DFT results

DFT (PBEsol) gives the (110) face of stishovite (SiO2) (11.9 Å thick film) a γ_surf of 1.3 J m-2. Measurements on SiO2 (amorphous) find a mean surface energy of 0.259 J/m² (296 K, surface in air, HF solution calorimetry).
MACE-MPA-0 (machine-learned potential) gives the (10-10) face of NiAs-type MoN (P6_3/mmc) (10.0 Å thick film) a γ_surf of 0.8 J m-2.
SevenNet-0 (machine-learned potential) gives the (100) surface of MgZnF4 (P-421m) (7.1 Å film) a γ_surf of 0.6 J m-2.
LDA (VWN) gives the (311) face of Rh (11.4 Å thick film) (remark: doubtful: it includes the strain energy of another functional's geometry) a γ_surf of 3.1 J m-2.
SCAN gives the (11-20) surface of CdZnNBr (R3m) (5.2 Å film) (remark: doubtful: it includes the strain energy of another functional's geometry) a γ_surf of 0.3 J m-2.
MACE-MPA-0 (machine-learned potential) gives the (010) surface of SnSiO4 (Cmmm) (6.5 Å film) a γ_surf of 0.9 J m-2.
WC predicts that the (11-20) face of ordered HgS0.2Se0.8 (R3m) (6.5 Å thick film) (remark: doubtful: it includes the strain energy of another functional's geometry) has a γ_surf of 0.2 J m-2.
DFT-LDA predicts that the (0001) face of corundum-type In2O3 (9.8 Å thick film) (remark: doubtful: it includes the strain energy of another functional's geometry) has a γ_surf of 1.2 J m-2.
DFT (PBE) predicts that the (001) surface of B20 CoGe (P213) (4.6 Å film) has a γ_surf of 1.3 J m-2.
DFT (PBEsol) gives the (11-20) face of Ge3C (P-6m2) (5.4 Å thick film) a γ_surf of 0.3 J m-2.
PBE+D3(BJ) predicts that the (100) surface of KC (Immm) (7.0 Å film) (remark: doubtful: it includes the strain energy of another functional's geometry) has a γ_surf of 0.4 J m-2.
MACE-MPA-0 (machine-learned potential) gives the (001) face of LiFeO2 (I4_1/amd) (4.1 Å thick film) a γ_surf of 0.8 J m-2.
DFT (PBE) gives the (110) face of NiCu2Al (F-43m) (10.1 Å thick film) (remark: doubtful: it includes the strain energy of another functional's geometry) a γ_surf of 1.5 J m-2.
PET-MAD-S 1.6 (machine-learned potential) gives the (11-20) face of Lu (P6_3/mmc) (10.4 Å thick film) a γ_surf of 1.3 J m-2.
DFT (PBEsol) predicts that the (11-20) face of MgBi2TiO6 (R-3) (5.6 Å thick film) has a γ_surf of 0.5 J m-2.
DFT-LDA predicts that the (11-20) face of NbSiC2 (P6_3mc) (8.0 Å thick film) (remark: doubtful: it includes the strain energy of another functional's geometry) has a γ_surf of 2.2 J m-2.